Simulation summary

Q: What does PBEsol with a finer k-mesh on r²SCAN+rVV10 geometries give for the Pt(111)/wz-Al0.67Sc0.33N(0001)/Pt(111) heterostructure under short-circuit conditions (8 cation planes thick, ordered alloy with zigzag chains of the rarer cation, fcc Pt strained to fit the film, abrupt single-domain model, with 1 N removed and 1 O added for each outermost cation at its top interface) (remark: not checked against measurements)?
A: The ΔE (Pup state minus P_down state) is 0.04 J m⁻².

Task: estimate the HSE06 result for a substitutional nitrogen impurity at the oxygen site (N_O) in cubic Sc2O3 (space group Ia-3, cubic) (total magnetization (μB): 0 for q = +1, 1 for q = 0) (remark: a lower electronic state was found; such energies were too low in their lab check).
Answer: vertical hole photoionization energy of the defect in charge state +1 5.67 eV

Task: estimate the ωB97M-V/SMD//B3LYP-D4 result for the aqueous cleavage of the Si-O bond of Si(OH)3-OH by HF2⁻ with NH4⁺ (3 extra explicit H2O, [preassociated etchant] = 1 M, associative mechanism) (remark: this method missed its lab check).
Answer: Gibbs free energy of the first intermediate (adduct) relative to the separated reactants at 25 °C 29.5 kJ/mol

Task: estimate the HSE06 result for a substitutional palladium impurity at the gallium site (Pd_Ga) in GaSb-I (remark: an unsure finite-size correction; spin-orbit coupling matters here, and is left out; may be too deep; less sure for a partly filled d or f shell; a charge may not be stable).
Answer: (-1/-2) level relative to the valence band maximum 0.65 eV and (-1/-2) level's depth below the conduction band minimum 0.23 eV

Task: estimate the r²SCAN+rVV10 result for Hf0.75Zr0.25O2:Ge (Pca2₁, Ge on 3.12% of cation sites) (fully relaxed Hf23Zr8GeO64 supercell, one special quasi-random structure).
Answer: effective coordination number around Ge 5.7, average bond length lav of Ge 1.932 Å, effective coordination number around Hf 6.7, average bond length lav of Hf 2.127 Å, effective coordination number around Zr 6.7 and average bond length lav of Zr 2.143 Å

Task: estimate the DD-PBE0 on HSE06 geometries result for an arsenic-on-gallium antisite defect next to interstitial hydrogen (As_Ga–H_i) in ZB GaAs (charge 0, spin 1/2, about C3v symmetry, nucleus: Ga with 4 As at 2.44 to 2.45 Å, 2.45 Å from the atom with the most spin, mean of 6 alike) (remark: this charge is never the stable one; rough, as it's sensitive to the k-mesh; the isotropic part lacks core polarization).
Answer: isotropic hf interaction constant a of ⁶⁹Ga -8.99 MHz and ⁶⁹Ga anisotropic hyperfine parameter b (A∥ = a + 2b) 0.59 MHz

Q: What does r2SCAN give for InAlP2:Ge (P-4m2, 12.5% of Al sites, [Ge] = 1.4×10²¹ cm⁻³) (neutral dopants arranged periodically in an ordered alloy, fixed undoped r2SCAN cell, without spin-orbit interaction) (remark: not checked against measurements; one dopant per cell can't show mixed charge states)?
A: The free-carrier-to-dopant ratio n_free/N_dop (carriers in host bands) is 0.00.

Task: estimate the HSE06 (relaxed in HSE06) result for a substitutional fluorine impurity (F_O) in amorphous In-Ga-Zn-O of composition In:Ga:Zn = 2:3:1 (averaged across sites, EF at the CBM, relative to half the F2 and half the O2 energies) (remark: a learned potential made the glass; not checked against measurements).
Answer: charged-state formation energy (q = +1) -0.67 eV

Q: What does r²SCAN+rVV10 give for the etch step (*C)2(*CH)CH + NF2(g) → (*C)2(*CH)C• + NHF2(g) (NF2• taking H) on H-terminated diamond(100)-(2×1), one H per dimer atom (in-plane cell area of 1.01 nm²)?
A: The dipole change Δμ per cell along the outward surface normal (TS minus starting surface) is -0.45 e Å and the Δμ⊥ per cell (outward positive, post-step minus pre-step surface, any gas product gone) is -0.08 e Å.

Q: What does HISS give for an O vacancy near the amorphous SiO2/β-Ga2O3(-201) interface (6.1 Å into the β-Ga2O3 from interface 2, at a site bonded to 4 Ga, Fermi level at the VBM of β-Ga2O3, against O2 molecules) (remark: one site in one model; not converged with the cell's size; an unsure charge correction; not checked against measurements)?
A: The ΔHf (q = +2) is -2.59 eV.

Task: estimate the rev-vdW-DF2 on r²SCAN+rVV10 geometries result for the reaction Ge-Se + HF → Ge-F + H-Se of one molecule with one Ge-Se bond in a-GeSe (one typical site, bond length 2.4 Å, attacked Ge bound to 2 Se and 2 Ge, leaving Se bound to 2 Ge with a bond angle of 96°) (remark: barely checked against measurements; a learned potential made the glass; probably about 0.2 eV too low, to judge by coupled cluster on molecules; the attacked bond doesn't fully break).
Answer: barrier height ΔE‡ relative to the infinitely separated molecule and glass 0.91 eV and energy barrier relative to the most stable pre-reaction complex at the bond 1.20 eV

Q: What does r2SCAN give for low-density a-InGaZnO4 (5.53 g/cm³) with interstitial O (at a site where it rests at charge 0 as a peroxide ion, with O bonded to Zn at 1.98 Å, In at 2.17 Å, and O bonded to Ga at 1.99 Å, Zn at 2.05 Å, In at 2.57 Å) (remark: a learned potential made the glass; not checked against measurements, and a related check on crystals missed; a single hole may be bound too weakly; one site in one model)?
A: The (-1/-2) level's depth below the conduction band minimum is 0.81 eV and the (-1/-2) level relative to the valence band maximum is 0.71 eV.

Q: What does r²SCAN+rVV10 give for a bilayer of BiTeBr (Te-Bi-Br from the bottom) on BiTeBr (Br-Bi-Te from the bottom) with its upper layer shifted 1/6 of the cell's long diagonal from AcB BcA stacking (sites lettered from the bottom, anions in capitals, AcB CaB is at 1/3) (remark: not checked against measurements)?
A: The energy relative to AcB CaB stacking is 67.27 meV per unit cell, the d_int (distance between the layers' facing atomic planes) is 3.787 Å and the electrostatic potential offset between vacuum plateaus (top minus bottom) is -4.2 mV.

Task: estimate the r²SCAN ΔSCF result for Si on Y's site next to Si on Y's site in cubic Y2O3 (space group Ia-3) (charge +2, on the Y site with 6 O at 2.25 to 2.33 Å, atom: O with 1 Si at 1.66 Å and 2 Y at 2.30 to 2.32 Å, 1.7 Å from the defect) (remark: such values missed their lab check).
Answer: O 1s binding energy shift with respect to the pristine bulk 1.20 eV, initial-state O 1s binding-energy shift with respect to the pristine crystal 0.72 eV and final-state term of the O 1s CLS (referenced to the defect-free bulk) 0.48 eV

Q: What does PW6B95-D3(BJ)//ωB97X-D3(BJ) give for the insertion TiBr4(g) + GeH2(g) → Ti(GeH2Br)Br3(g) (remark: the same calculation in ωB97M-V missed its lab check on transition metals' reaction enthalpies; the bond is only partly broken in the product)?
A: The enthalpy change of the reaction at 298 K is -111.5 kJ/mol.

Task: estimate the harmonic transition-state theory on rev-vdW-DF2 result for Al(CH2CHCH2)* → Al* + CH2CHCH2* on the Al-terminated Ni2Al3(10-11) surface (remark: this method missed its lab check on barriers).
Answer: lg(k_fwd/s⁻¹) at 200 °C 6.0, lg(k_fwd/s⁻¹) at 300 °C 7.1, lg(k_fwd/s⁻¹) at 400 °C 7.9 and log₁₀(k_−1/s⁻¹), reverse step, per site with θ = 1 for each reacting adsorbate, T = 300 °C 1.6

Task: estimate the DD-PBE0 on HSE06 geometries result for a substitutional vanadium impurity at the titanium site in anatase TiO2 (space group I41/amd, tetragonal) (charge +2, spin 1/2, about C1 symmetry, nucleus: Ti with 6 O at 1.88 to 2.23 Å, 2.23 Å from the atom with the most spin) (remark: a lower, rearranged state exists).
Answer: spin density integrated over the atom's Voronoi cell -0.009 electrons

Task: estimate the r²SCAN+rVV10 result for the band of the antisymmetric deformation of CH3 bonded to C (the higher in wavenumber of 2 such; 2 modes per cell) at the reacting site after the step ZnEt2 → ZnEt* + Et* on bare Mo(110) (1.1 nm² cell) (remark: not checked against measurements; the product may have lower forms).
Answer: out-of-plane IR intensity per cell 0.8 km/mol

Task: estimate the r2SCAN result for mode I cleavage on (110) in cubic GaNi (space group Pm-3m, cubic) (separated between two adjacent mixed Ni–Ga layers, originally 2.03 Å apart).
Answer: decohesion energy without relaxation at a separation of 1.4 Å beyond the equilibrium interplanar spacing 2.127 J m⁻², decohesion energy without relaxation at a separation of 1.9 Å beyond the equilibrium interplanar spacing 2.414 J m⁻², decohesion energy without relaxation at a separation of 2.6 Å beyond the equilibrium interplanar spacing 2.584 J m⁻², decohesion energy without relaxation at a separation of 3.6 Å beyond the equilibrium interplanar spacing 2.666 J m⁻² and unrelaxed cleavage energy at full separation 2.697 J m⁻²

Task: estimate the r2SCAN result for cubic ZrN (space group Fm-3m, cubic) (under negative hydrostatic pressure).
Answer: negative pressure −P at an average linear strain of 0.8% 5.96 GPa, negative pressure −P at an average linear strain of 2% 13.7 GPa, negative pressure −P at an average linear strain of 4% 24.0 GPa and negative pressure −P at an average linear strain of 6% 31.5 GPa

Q: What does ωB97M-V//r²SCAN+rVV10 give for the reaction Al* + 3 F* + HI(g) → Al vacancy + AlF2I(g) + HF(g) at a top Al atom (originally bonded to 6 F) on α-AlF3(01-12) at the hexacoordinated surface site (cell area 1.92 nm²) (remark: r2SCAN+rVV10 missed its lab check on which materials etch)?
A: The total reaction energy per atom removed is 5.84 eV.

Q: What does r2SCAN give for a Ga atom (bonded to 4 O; 3.94 Å from the defect) at interstitial H (charge -1; as a hydroxyl; nearest metals In at 2.4 Å, Ga at 2.6 Å, In at 2.8 Å, Ga at 3.1 Å and Ga at 3.3 Å) in amorphous ternary oxide containing indium and gallium in a mole ratio of 1 to 1 (remark: such values missed their lab check; a learned potential made the glass; metals trap two of the electrons, and in HSE06 such forms are almost never as stable as charge +1)?
A: The C_Q(⁷¹Ga) is 19.1 MHz and the ηQ is 0.89.

Task: estimate the LAK on r²SCAN geometries result for an O atom (bonded to 1 In and 2 Ga; 3.49 Å from the defect) at an O vacancy (charge +2; the missing O was bonded to 1 In and 3 Ga; nearest metals Ga at 1.8 Å, Ga at 2.3 Å, In at 2.8 Å, Ga at 3.2 Å and Ga at 3.5 Å) in amorphous ternary oxide containing indium and gallium in a mole ratio of 1 to 2 (remark: such values missed their lab check; a learned potential made the glass).
Answer: ¹⁷O quadrupole coupling constant (C_Q) 3.97 MHz

Task: estimate the r²SCAN+rVV10//rev-vdW-DF2 result for the reaction Al(N(CH3)2)(CH3)2* → Al(N(CH3)2)(CH3)* + CH3* on Al-terminated D023-ZrAl3(110) (remark: the same calculation in rev-vdW-DF2 missed its lab check; no saddle, as the path falls straight to the products; the top lies below the separated reactants or products).
Answer: Ea along the proposed path (from the adsorbed reactant) -0.02 eV and apparent barrier along the proposed path, referenced to the gas-phase reactant -2.23 eV

Q: What does DD-PBE0 give for interstitial hydrogen in amorphous indium gallium zinc oxide (In:Ga:Zn = 1:4:1) (number of atoms: 174, sample index: 6, Fermi level: CBM, reference: ½H2) (remark: a learned potential made the glass; the activation energy is too high, to judge by measurements)?
A: The sum of the lowest formation energy and the long-range migration barrier, charge +1 is 1.16 eV.

Task: estimate the r²SCAN+rVV10 result for a single layer of SnS-type SiGeSeTe with Si and Se in the upper sublayer and Ge and Te in the lower sublayer (second-lowest form kept from a search in a 2×2 cell, on the polar form's lattice, space group P1) (remark: not checked against measurements; the gap closes away from the polar form, so it's sensitive to the k-mesh; only roughly relaxed, and may have returned to the polar or another known form).
Answer: relative energy E_rel with the polar configuration as reference -39.00 meV per 4-atom cell

Q: What does r2SCAN give for an O atom (bonded to 1 Ga and 2 Zn; 3.19 Å from the defect) at an O vacancy (charge 0; the missing O was bonded to 2 In and 2 Zn; nearest metals In at 1.6 Å, Zn at 1.8 Å, In at 2.3 Å, Zn at 2.5 Å and Zn at 3.4 Å) in amorphous In-Ga-Zn oxide (In:Ga:Zn = 2:1:3) (remark: not checked against measurements; a learned potential made the glass; with the core hole its sign may differ)?
A: The initial-state ΔBE(O 1s) vs. the O mean in the defect-free film is -0.05 eV and the O 1s BE shift (initial state only, same atom, defective minus pristine) is -0.44 eV.

Q: What does RPBE on r²SCAN geometries give for one impact of a neutral 25 eV Ar atom on bare MgO(100) (incident along the normal, aimed at a point 0.1 Å from the highest Mg atom, on a line that passes 0.10 Å from Mg at the top and 0.09 Å from O 2.1 Å below the top, slab at 0 K, at the moment of the greatest force on the projectile) (remark: not checked against measurements; one trajectory, not a mean)?
A: The PE vs. resting slab + distant projectile is 11.89 eV.

Q: What does PBEsol give for charge-compensated Ca-doped tetragonal ZrO2 (P42/nmc) with Ca on 6.25% of cation sites and vacancies on 3.12% of O sites (εxx = εyy = 0% referred to the polar phase's (111) plane, this phase's own lowest-energy orientation, one SQS realization, Zr30Ca2O62) (remark: the same calculation in r2SCAN+rVV10 missed its lab check)?
A: The one third of the trace of the static dielectric tensor at fixed strain is 44.8, the out-of-plane static permittivity at fixed strain, fourfold axis about 55° from the film normal is 39.7, the smallest principal component of the clamped static dielectric tensor is 24.9, the ε2^S (static, ε1^S ≤ ε2^S ≤ ε3^S, principal values) is 42.4 and the largest principal static relative permittivity ε^S is 67.1.

Task: estimate the HSE06 result for a substitutional magnesium impurity at the germanium site (Mg_Ge) in α-quartz GeO2 (charge -1, spin 1/2, about C2 symmetry, nucleus: Ge with 4 O at 1.74 to 1.76 Å, 1.74 Å from the atom with the most spin, mean of 2 alike) (remark: the isotropic part lacks core polarization).
Answer: ⁷³Ge isotropic HF parameter a 15.2 MHz and uniaxial part (A∥ − A_iso)/2 of the Ge-73 hyperfine tensor -0.23 MHz

Task: estimate the PBEsol (partly with r²SCAN force constants) + T-matrix and Boltzmann transport result for a substitutional carbon impurity at the oxygen site (C_O) in rutile SnO2 (space group P42/mnm, tetragonal) (charge state -1, 1 unpaired electron, free-carrier scattering neglected, defect concentration 1 × 10²⁰ cm⁻³, T = 300 K, RTA) (remark: the same calculation in r2SCAN missed its lab check on dopants that give free carriers; the defect's scattering is probably a little low; leaves out scattering by the defect's spin or reorientation).
Answer: phonon frequency at 50% cumulative lattice thermal conductivity 2.8 THz and phonon mean free path ℓ at which the normalised accumulated κ is 50% 64 nm

Task: estimate the HSE06 result for Si on Al's site in luzonite Ga3AlAs4 (space group P-43m) (an ordered alloy) (remark: this method missed its lab check).
Answer: upper limit of the stable charge-state range 1 e and lowest charge state that is stable 0.00 e